DFT results

* HgTl2Te4 (I-4): LDA calculated E_gap 0.0 eV
* CsSn2AsBr2 (P-6m2): PBE frequency of the lowest Γ-point optical mode (negative values denote imaginary frequencies) 33.91 1/cm
* Mg2ZnS2Se (Cm): LDA calculated lowest direct bandgap 2.380 eV
* ordered MoReS0.5Se3.5 (P3m1), at 6 GPa: r2SCAN+D3(BJ) lattice constant a 3.209 Å, unit-cell parameter c 24.42 Å, density ρ 8.760 g cm⁻³, avg. NN distance rNN 2.481 Å, shortest Re nearest-neighbour distance 2.489 Å, distance from Re to its farthest first-shell neighbor 2.513 Å
* Ag2PbAsI (P3m1), -1.5% biaxial strain in the (0001) plane: PBEsol strain energy Es 2.531 meV per atom, mean in-plane stress σ∥ (positive = tensile) -1.004 GPa
* RbInTe2 (I4/mcm): PBEsol directionally averaged hole effective mass (harmonic mean) 0.677 m₀
* GeSi11 (Cm): r2SCAN atomic volume 20 Å³ per atom
* InAlO3 (P6_3/mmc), +2% biaxial strain in the (0001) plane: r2SCAN electron effective mass m* 0.28 m₀
* Ag2Bi (R-3m): PET-OMAD-S (machine-learned potential) atomic volume 21 Å³ per atom
* RuNiAl2 (P4/mmm), +3.6% uniaxial strain along [001]: PET-OMat-S (machine-learned potential) atomic volume 13 Å³ per atom
* Sn4SSeTe2 (Pm), -0.8% biaxial strain in the (001) plane: PW91 calculated lowest direct bandgap 0.810 eV
* famatinite-type Cu3AsSe4, -1.5% uniaxial strain along [100]: PBE density of electronic states g(E) within roughly 0.2 eV on either side of the Fermi level 0.386 states/eV per atom, strain energy Es 0.679 meV per atom, uniaxial stress σ (positive in tension) -0.621 GPa
* HfGeO4 (Pc): WC electron effective mass m* 0.55 m₀
* Li4NCl (R-3m), -3% biaxial strain in the (0001) plane: PBE (remark: doubtful) directionally averaged hole effective mass (harmonic mean) 0.990 m₀
* ordered In0.5Ga1.5O3 (Cm), +0.5% biaxial strain in the (001) plane: GFN1-xTB (tight binding) atomic volume 12 Å³ per atom
* TaWCN (Pmm2), -2% biaxial strain in the (001) plane: MACE-MPA-0 (machine-learned potential) atomic volume 10 Å³ per atom
* K2NaAsCl6 (Fm-3m): PBE atomic volume 28 Å³ per atom
* Sc2Se3 (R-3m): MACE-MPA-0+D3(BJ) (machine-learned potential) shear modulus (VRH average) 23.85 GPa, E_Hill 57.86 GPa, C11 101.1 GPa, C12 20.00 GPa, C13 5.68 GPa, C33 55.18 GPa
* CdPtInPb (F-43m): PBE enthalpy of formation 0.1 eV per atom
* ordered PbS0.25Se0.25Te0.5 (Pm): rev-vdW-DF2 (remark: doubtful) electron effective mass m* 0.21 m₀
* VS2, free-standing 2D crystal: r2SCAN (remark: doubtful) magnetic moment 0.2 μ_B/atom
* ordered In0.5Ga0.5Sb (P3m1), +2% biaxial strain in the (0001) plane, other dimensions held: CHGNet 0.3.0 (machine-learned potential) strain energy Es 6.057 meV per atom, mean in-plane stress σ∥ (positive = tensile) 1.361 GPa
* AlGe2TaO6 (P4/mmm), at 10 GPa: CHGNet 0.3.0 (machine-learned potential) atomic volume 11 Å³ per atom
* Zr3Mo4Mn6B (P6_3/mmc): PBE lattice constant a 8.088 Å, unit-cell parameter c 7.727 Å
* La2YLuO6 (P21/c): PBE enthalpy of formation -3.5 eV per atom
* ordered Sn0.5Si0.5O2 (I-4): PBEsol calculated E_gap 3.3 eV
* ordered Sn0.5Ge0.5 (I-4m2): PBE density of electronic states g(E) within roughly 0.2 eV on either side of the Fermi level 0.427 states/eV per atom, average Fermi velocity 12.38 10⁵ m/s
* Hg2As3I (C2/c): PBE (remark: doubtful) directionally averaged hole effective mass (harmonic mean) 0.712 m₀
* Ga7Sb6As (R3m): PET-OMAD-S (machine-learned potential) enthalpy of formation -0.1 eV per atom
* Sc2S2Se (P-3m1): PBE+D3(BJ) (remark: doubtful) directionally averaged hole effective mass (harmonic mean) 1.172 m₀
* Hf3NbO8 (Pmm2): r2SCAN (remark: doubtful: it includes the strain energy of another functional's geometry) enthalpy of formation -3.4 eV per atom
* ErSi2 (P6/mmm), -1% biaxial strain in the (0001) plane: PBEsol atomic volume 18 Å³ per atom